DFT results

NbW2 in I4/mmm, No. 139, ε_biax = +1.6% in the (001) plane by DFT-PBE => lowest optical-branch frequency at the BZ center (negative for an imaginary mode) 147.2 1/cm
tin disulfide, 2D sheet, uniaxial Δa/a0 = +1%, with a the shortest lattice vector by r2SCAN+D3(BJ) => lowest optical-branch frequency at the BZ center (negative for an imaginary mode) 198.6 1/cm
graphite (carbon) in P63/mmc, No. 194, ε_biax = -1% in the (0001) plane by GFN1-xTB (tight binding) => lowest optical-branch frequency at the BZ center (negative for an imaginary mode) 21.14 1/cm
c-titanium disulfide, ε_biax = +2.25% in the (001) plane by GFN1-xTB (tight binding) => lowest optical-branch frequency at the BZ center (negative for an imaginary mode) -47.87 1/cm
WMo in Cmme, No. 67, ε_biax = +0.8% in the (001) plane by DFT-PBEsol => lowest optical-branch frequency at the BZ center (negative for an imaginary mode) 105.6 1/cm
Ca2TlTaO6 in P4/mmm, No. 123 by SevenNet-0 (machine-learned potential) => lowest optical-branch frequency at the BZ center (negative for an imaginary mode) -200.2 1/cm
V3Mo in Fm-3m, No. 225 by DFT-r2SCAN => lowest optical-branch frequency at the BZ center (negative for an imaginary mode) 230.5 1/cm
Cu3Zn3OS5 in P3m1, No. 156 by DFT (LDA) => lowest optical-branch frequency at the BZ center (negative for an imaginary mode) -75.70 1/cm